Calculated properties

Si2Se, Se-site S in a sheet, 1 in 16 / DFT (LDA) / electron work function: 4.63 eV
LaAu [Pnma], (001) surface, 11.8 Å film / DFT-PBEsol / electron work function: 2.84 eV
orthorhombic Zr2O (110) surface [Pnnm], 11.4 Å film / DFT-r2SCAN / electron work function: 3.35 eV
Hf3ZrC4 [P4/mmm], (110) surface, 4.6 Å film / HISS / electron work function: 3.11 eV
orthorhombic HfZrGe2 (010) surface [Pmc21], 16.0 Å film / DFT-HSE06 / electron work function: 3.82 eV
TaRuRhGe [I-4m2], (100) surface, 8.0 Å film / HSE12s+SOC / electron work function: 4.62 eV
ScZr2Fe, film, in (001) orientation,, about 8 Å thick (on the ordered crystal's own axes), with Co for the outermost Fe / DFT-PBEsol / electron work function: 3.83 eV
orthorhombic Cr3CN (110) surface [Cmcm], 5.3 Å film / HISS / electron work function: 3.80 eV
MoRu3Si2, film, in (110) orientation,, about 8 Å thick (on the ordered crystal's own axes), with Pt for the outermost Ru / DFT-PBEsol / electron work function: 4.75 eV
monoclinic PtTa2S2Se4 [C2/m], free-standing 2D crystal, 1 layer / r²SCAN+D3(BJ) (remark: doubtful) / electron work function: 5.25 eV
rhombohedral Cd5S4Se (11-20) surface [R-3m], 5.8 Å film / vdW-DF / electron work function: 4.92 eV
tetragonal TiRh8 (110) surface [I4/mmm], 17.1 Å film / N12 / electron work function: 4.58 eV
cubic Y2RuCo (110) surface [Fm-3m], 14.1 Å film / DFT-HSE06 (remark: doubtful: the cells may be in different spin or electronic states, so their differences needn't come from the stated change) / electron work function: 3.35 eV
hexagonal Mn3Fe (10-11) surface [P63/mmc], 11.5 Å film / DFT-PBEsol / electron work function: 4.64 eV
Mn2Bi3 [R-3c], (10-11) surface, 8.5 Å film / DFT-PBEsol / electron work function: 4.26 eV
tetragonal Y5Ag (101) surface [P4/mmm], 13.6 Å film / SOGGA / electron work function: 3.00 eV